Task: estimate the PBEsol result for the yttrium scandium nitride Y$_2$Sc$_3$N$_5$ (C2/m) (+0.8% uniaxial strain along [100]).
Answer: longest distance from N to its first shell of neighbours 2.404 Å and mean transverse strain -0.155 %

Task: estimate the PBE result for the aluminum indium nitride Al$_2$InN$_3$ (Cmc2$_1$) (+3% biaxial strain in the (001) plane).
Answer: longest distance from N to its first shell of neighbours 1.951 Å and strain normal to the (001) plane -1.860 %

Q: What does PBEsol give for Hf2Ti2NbN5 (Cm) (-1% uniaxial strain along [001])?
A: The longest distance from N to its first shell of neighbours is 2.276 Å and the mean transverse strain is 0.226 %.

Q: What does PBE give for the gallium aluminum nitride Ga$_5$AlN$_6$ (Cm) (-1.2% uniaxial strain along [010])?
A: The longest distance from N to its first shell of neighbours is 1.988 Å and the mean transverse strain is 0.276 %.

Task: estimate the PBE result for ordered Sc$_{0.125}$In$_{0.875}$N (C2/m) (-2% uniaxial strain along [001]).
Answer: longest distance from N to its first shell of neighbours 2.379 Å and mean transverse strain 0.517 %

Q: What does PBEsol give for ScYAl2N4 (P2/m) (-4.5% biaxial strain in the (010) plane)?
A: The longest distance from N to its first shell of neighbours is 2.262 Å and the strain normal to the (010) plane is 3.016 %.

Q: What does PBEsol give for SnGe$_3$Si$_2$N$_8$ (Pm) (+2% biaxial strain in the (001) plane)?
A: The longest distance from N to its first shell of neighbours is 2.015 Å and the strain normal to the (001) plane is -1.535 %.

Q: What does PBEsol give for HfSi$_2$N$_4$ (Cc) (at 4 GPa)?
A: The longest distance from N to its first shell of neighbours is 1.895 Å and the change in volume is -1.963 %.

Q: What does PBEsol give for GaB$_2$N$_3$ (Imm2) (-0.8% biaxial strain in the (001) plane)?
A: The longest distance from N to its first shell of neighbours is 1.625 Å and the strain normal to the (001) plane is 0.534 %.

Task: estimate the r2SCAN result for Hf$_3$Nb$_4$C$_3$N$_4$ (Cm) (+0.5% uniaxial strain along [010]).
Answer: longest distance from N to its first shell of neighbours 2.359 Å and mean transverse strain -0.122 %

Task: estimate the PBEsol result for La8N4S3Se3 (Pm) (-1.5% biaxial strain in the (001) plane).
Answer: longest distance from N to its first shell of neighbours 2.407 Å and strain normal to the (001) plane 1.240 %

Task: estimate the PBEsol result for ordered Sc$_{0.75}$In$_{0.25}$N (Cmmm) (-2.4% biaxial strain in the (001) plane).
Answer: longest distance from N to its first shell of neighbours 2.281 Å and strain normal to the (001) plane 1.310 %

Q: What does r2SCAN give for Hf$_3$Si$_3$N$_8$ (C2) (at 5 GPa)?
A: The longest distance from N to its first shell of neighbours is 1.844 Å and the change in volume is -2.511 %.

Q: What does PBE give for the tungsten vanadium chromium nitride W$_2$VCrN$_4$ (Pmm2) (+1% uniaxial strain along [100])?
A: The longest distance from N to its first shell of neighbours is 2.158 Å and the mean transverse strain is -0.235 %.

Q: What does LDA give for the scandium indium nitride Sc$_6$InN$_7$ (Immm) (at 3 GPa)?
A: The longest distance from N to its first shell of neighbours is 2.290 Å and the change in volume is -1.304 %.

Q: What does PBE give for the hafnium zirconium nitride Hf$_3$Zr$_4$N$_7$ (C2/m) (+2% biaxial strain in the (100) plane)?
A: The longest distance from N to its first shell of neighbours is 2.357 Å and the strain normal to the (100) plane is -1.536 %.